First-principles data

r2SCAN+rVV10 run on δ-ZnCl₂ cut to expose its (100) plane, top Zn atom (originally bonded to 4 Cl) carrying 2 HCOO (the surface has 2 Cl fewer), cell area 1.82 nm² finished: Bader charge of the Zn atom = 1.29 e, total Bader charge of the ligands = -1.37 e, outward displacement of the Zn atom = 0.15 Å, length of the Zn atom's shortest bond to the surface = 2.25 Å, number of the Zn atom's remaining bonds to the surface = 2
r2SCAN+rVV10 run on F-terminated wurtzite ZnO(101̄0) with 11.9 F/nm², top Zn atom (originally bonded to 4 F and 1 O) carrying 2 PEt3, cell area 1.34 nm² (remark: a state may be metastable; crowded by its periodic images; the surface is metastable, as it has a lower form) finished: Bader charge of the Zn atom = 1.05 e, total Bader charge of the ligands = 0.64 e, outward displacement of the Zn atom = 1.67 Å, length of the Zn atom's shortest bond to the surface = 2.00 Å, number of the Zn atom's remaining bonds to the surface = 2